Calculated properties

Q: What does r2SCAN give for TaHfCAs (P63mc, #186)?
A: The modulus of the arsenic nuclear quadrupole coupling e²Qq/h is 17.1 MHz and the highest pure quadrupole resonance frequency of arsenic is 8.54 MHz.

Q: What does r2SCAN give for Zn2Pd4MgLa (R-3m, #166)?
A: The modulus of the magnesium nuclear quadrupole coupling e²Qq/h is 0.552 MHz, the highest pure quadrupole resonance frequency of magnesium is 0.166 MHz, the zz component of the Zn electric-field-gradient tensor in its principal axis system is 3.77 ×10²¹ V/m², the Zn quadrupolar asymmetry parameter ηQ is 0.00, the modulus of the zinc nuclear quadrupole coupling e²Qq/h is 11.1 MHz and the highest pure quadrupole resonance frequency of zinc is 3.34 MHz.

Q: What does r2SCAN+rVV10 give for TaNaBr6 (R-3, #148)?
A: The modulus of the tantalum nuclear quadrupole coupling e²Qq/h is 9.35 MHz, the highest pure quadrupole resonance frequency of tantalum is 2.00 MHz, the zz component of the Br electric-field-gradient tensor in its principal axis system is 20.9 ×10²¹ V/m², the Br quadrupolar asymmetry parameter ηQ is 0.09, the modulus of the bromine nuclear quadrupole coupling e²Qq/h is 156 MHz and the highest pure quadrupole resonance frequency of bromine is 78.1 MHz.

Q: What does r2SCAN+U give for CrSr2SbO6 (P21/c, #14)?
A: The modulus of the chromium nuclear quadrupole coupling e²Qq/h is 0.772 MHz, the highest pure quadrupole resonance frequency of chromium is 0.388 MHz, the zz component of the Sb electric-field-gradient tensor in its principal axis system is 0.71 ×10²¹ V/m², the Sb quadrupolar asymmetry parameter ηQ is 0.42, the modulus of the antimony nuclear quadrupole coupling e²Qq/h is 9.27 MHz and the highest pure quadrupole resonance frequency of antimony is 2.69 MHz.